First-principles data

| Crystal | Case | Theory | Remark | Result |
|---|---|---|---|---|
| wet-etch step in which aqueous OH⁻ and N(CH$_{3}$)$_{4}$⁺ together break the Si-O bond of the SiO$_{2}$ model Si(OH)F$_{2}$-OSiH$_{3}$ | 3 extra explicit H2O, [preassociated etchant] = 1 M, associative mechanism | ωB97M-V/SMD//B3LYP-D4 | this method missed its lab check | activation free energy at 25 °C (largest rise from the reactants or any earlier minimum) 59.1 kJ mol⁻¹; log10 of the reaction rate per bond in 1/s from the Eyring equation at 25 °C with the preassociated etchant complex at 1 M 2.4 |
| the aqueous cleavage of the Si-Cl bond of SiCl3-Cl by water (helped by HF) | 3 further explicit waters, etchant at 1 mol/L, an alternative to the lowest path found, associative path | LC-ωPBE-D3(BJ)/SMD//B3LYP-D4 | this method missed its lab check | activation free energy at 25 °C (largest rise from the reactants or any earlier minimum) 60.4 kJ mol⁻¹ |
| aqueous reaction in which H$_{2}$O$_{2}$ oxidizes Si(OH)$_{3}$-H at its Si–H bond | 3 more waters included explicitly, 1 mol dm⁻³ etchant, oxidation proceeds stepwise | ωB97M-V/C-PCM//B3LYP-D4 | this method missed its lab check | activation free energy at 25 °C (largest rise from the reactants or any earlier minimum) 129.9 kJ mol⁻¹; log₁₀(k$_{TST}$/s⁻¹) per bond (25 °C, [etchant] = 1 M) -10.0 |
| splitting of Ge(OH)$_{3}$-OSi(OH)$_{3}$ (model cluster for the oxide of SiGe) at its Ge–O bond by HF together with H$_{3}$O⁺ in aqueous medium | reactants plus 3 explicit H2O, preformed etchant complex conc. 1 M, associative mechanism, alt. to lowest path found | ωB97M-V/SMD//B3LYP-D4 | this method missed its lab check | activation free energy at 25 °C (largest rise from the reactants or any earlier minimum) 33.3 kJ mol⁻¹ |
| the aqueous cleavage of the Si-C bond of Si(OH)3-CH3 (a cluster model of a low-k organosilicate) by F⁻ | 3 further explicit waters, etchant at 1 mol/L, associative path | PBE0-D3(BJ)/SMD//B3LYP-D4 | this method missed its lab check | activation free energy at 25 °C (largest rise from the reactants or any earlier minimum) 156.2 kJ mol⁻¹; log₁₀(k$_{TST}$/s⁻¹) per bond (25 °C, [etchant] = 1 M) -14.6 |
| breaking of the Si-C bond in a cluster model of SiC or SiCO, Si(OH)$_{3}$-CH$_{2}$SiH$_{3}$, by H2O in the aqueous phase | 3 further explicit waters, in pure water, an alternative to the lowest path found, dissociative path | ωB97M-V/SMD//B3LYP-D4 | this method missed its lab check | activation free energy at 25 °C (largest rise from the reactants or any earlier minimum) 201.2 kJ mol⁻¹ |
| the aqueous cleavage of the Ge-O bond of Ge(OH)2F-OSiH3 (a cluster model of SiGe's oxide) by HCl | 3 further explicit waters, etchant at 1 mol/L, its parts already together, associative path | r²SCAN-D4/SMD//B3LYP-D4 | this method missed its lab check | activation free energy at 25 °C (largest rise from the reactants or any earlier minimum) 31.2 kJ mol⁻¹; log10 of the reaction rate per bond in 1/s from the Eyring equation at 25 °C with the preassociated etchant complex at 1 M 7.3 |
| wet-etch step in which F⁻(aq) cleaves the Si-Si bond of SiH$_{2}$(OH)-Si(SiH$_{3}$)(GeH$_{3}$)$_{2}$ (cluster model of SiGe) | with 3 extra explicit water molecules and 1 M etchant, via an associative route | LC-ωPBE-D3(BJ)/SMD//B3LYP-D4 | this method missed its lab check | activation free energy at 25 °C (largest rise from the reactants or any earlier minimum) 72.8 kJ mol⁻¹; log₁₀(k$_{TST}$/s⁻¹) per bond (25 °C, [etchant] = 1 M) 0.0 |
| the aqueous cleavage of the Si-O bond of Si(OH)2-O in the ring Si(OH)2O(SiH2O)2 (a cluster model of strained SiO2) by water | 3 further explicit waters, in pure water, associative path | ωB97M-V/SMD//B3LYP-D4 | this method missed its lab check | activation free energy at 25 °C (largest rise from the reactants or any earlier minimum) 82.4 kJ mol⁻¹; log10 of the reaction rate per bond in 1/s from the Eyring equation for pure water at 25 °C -1.6 |
| aqueous etch step in which H$_{2}$F$_{3}$⁻ breaks the Si-O bond of the Si(CH$_{3}$)$_{3}$-OSi(OH)$_{3}$ cluster (a model for a silylated oxide or low-k layer) | 1 M etchant, 3 more waters treated explicitly, associative channel, distinct from the lowest-lying path found | ωB97M-V/C-PCM//B3LYP-D4 | this method missed its lab check | activation free energy at 25 °C (largest rise from the reactants or any earlier minimum) 102.5 kJ mol⁻¹ |
| the aqueous cleavage of the Si-F bond of Si(SiH3)3-F (a cluster model of silicon after a halogen's etch) by water (helped by NH3) | 3 further explicit waters, etchant at 1 mol/L, associative path | r²SCAN-D4/SMD//B3LYP-D4 | this method missed its lab check | activation free energy at 25 °C (largest rise from the reactants or any earlier minimum) 29.3 kJ mol⁻¹; log₁₀(k$_{TST}$/s⁻¹) per bond (25 °C, [etchant] = 1 M) 7.7 |
| aqueous Si-N acid hydrolysis of Si(NH$_{2}$)$_{3}$-N(SiH$_{3}$)$_{2}$ (SiN cluster model) with H$_{3}$O⁺ | with 3 extra explicit water molecules and 1 M etchant, via an associative route | r²SCAN-D4/SMD//B3LYP-D4 | this method missed its lab check; probably overstates the barrier, as another protonated group would leave first; ωB97M-V's Si-N barriers are far below those from measured etch rates | activation free energy at 25 °C (largest rise from the reactants or any earlier minimum) 70.3 kJ mol⁻¹; log₁₀(k$_{TST}$/s⁻¹) per bond (25 °C, [etchant] = 1 M) 0.5 |
| HF-induced Ge-H cleavage in GeH(GeH$_{3}$)$_{2}$-H (Ge cluster model, aqueous) | with 3 extra water molecules treated explicitly, 1 mol L⁻¹ etchant, direct pathway involving no adduct | r²SCAN-D4/SMD//B3LYP-D4 | this method missed its lab check; ωB97M-V's barriers for Ge and SiGe are far above those from measured etch rates | activation free energy at 25 °C (largest rise from the reactants or any earlier minimum) 128.6 kJ mol⁻¹; log₁₀(k$_{TST}$/s⁻¹) per bond (25 °C, [etchant] = 1 M) -9.7 |
| the aqueous cleavage of the Ge-H bond of GeH2(GeH3)-H (a cluster model of germanium) by HF | 3 further explicit waters, etchant at 1 mol/L, direct path with no adduct | PBE0-D3(BJ)/SMD//B3LYP-D4 | this method missed its lab check; ωB97M-V's barriers for Ge and SiGe are far above those from measured etch rates | activation free energy at 25 °C (largest rise from the reactants or any earlier minimum) 140.4 kJ mol⁻¹; log₁₀(k$_{TST}$/s⁻¹) per bond (25 °C, [etchant] = 1 M) -11.8 |
| aqueous cleavage of the Si-Si bond of Si(AsH2)(SiH3)(OH)-SiH3 (a cluster model of silicon with arsenic) by water | competing associative path, not the lowest found, 3 extra explicit waters, pure water | LC-ωPBE-D3(BJ)/SMD//B3LYP-D4 | this method missed its lab check | activation free energy at 25 °C (largest rise from the reactants or any earlier minimum) 121.4 kJ mol⁻¹ |
| aqueous cleavage of the Si-Si bond of SiH2(OH)-SiH2CH3 (a cluster model of carbon-doped silicon) by HF | with 3 extra explicit water molecules and 1 M etchant, via an associative route | LC-ωPBE-D3(BJ)/SMD//B3LYP-D4 | this method missed its lab check | activation free energy at 25 °C (largest rise from the reactants or any earlier minimum) 116.4 kJ mol⁻¹; log₁₀(k$_{TST}$/s⁻¹) per bond (25 °C, [etchant] = 1 M) -7.6 |